DFT results

With DFT-PBEsol, we obtain for vanadium substituting for Ge in Zn2HfGeO6 in R3 (1 of 4 replaced) a unit-cell edge length a of 5.142 Å, a lattice constant c of 13.77 Å, an average nearest-neighbor distance at the 6-coordinate dopant site of 1.935 Å and an atomic volume change ΔΩ/Ω_0 of 0.293 %.
With DFT-PBEsol, we obtain for HfTi4N5 in I4/m a formation energy per atom of -1.9 eV per atom.
With r²SCAN+rVV10, we obtain for a sheet of HfZrSe4 in C2/m (2 layers) a valence band maximum below the vacuum level of 5.8 eV.
Calculations on a sheet of TaVO5 in P21/m (1 layer) with DFT-PBE yield a valence band maximum below the vacuum level of 8.7 eV.
Calculations on Al5P3As2(100) in Imm2 (d_slab = 5.9 Å) with HSE06@PBE yield an E_vac − E_CBM of 4.9 eV.
With PBE+D3(BJ), we obtain for As_Se in SnPtS3Se in P3m1 (ε_biaxial = -0.8%, strain plane (0001) in the ordered-cell basis, doping level 1/4) a unit-cell edge length a of 3.618 Å, a lattice constant c of 11.22 Å, an average nearest-neighbor distance at the 3-coordinate dopant site of 2.709 Å and an atomic volume change ΔΩ/Ω_0 of 0.787 %.
Calculations on a nanosheet of NiSO in R3m (1L nanosheet) with DFT (LDA) (remark: doubtful) yield a valence band maximum below the vacuum level of 5.3 eV.
With DFT-r2SCAN, we obtain for Se_Br (site 3 of 3) in K2SnBr6 in P21/c (8.33% Se-doped) a total spin magnetic moment of the cell of 1 μB and a largest on-site spin moment of 0.525 μB.